Calculated properties

With HSE06 hybrid DFT, we obtain for LuTiTaO6 (space group P3) a static k value of 31.4.
Calculations on Ac3ZrBi2Sb3 (space group P63/mcm) with r2SCAN+rVV10 yield a transport spin polarization (negative if minority spins dominate) of 0.0 %, a r.m.s. velocity on the Fermi surface of 5.76 10⁵ m/s, a lowest plasma frequency ωp along any direction of 1.56 eV, a ρλ figure of merit of 41.9 10⁻¹⁶ Ω m², a resistivity times electron mean free path along the axis where the product is smallest of 21.5 10⁻¹⁶ Ω m² and a resistivity times electron mean free path along the axis where the product is largest of 79.2 10⁻¹⁶ Ω m².
With r2SCAN meta-GGA, we obtain for Ag1 Cs3 I3 Rb1 (space group R-3m, #166) a high-frequency dielectric constant ε∞ of 3.85.
With DFT (PBEsol), we obtain for marcasite-type iron diphosphide (space group Pnnm, #58) a ρ_calc of 5.31 g/cm³. Measurements on it find a density of 5.12 g/cm³ (X-ray).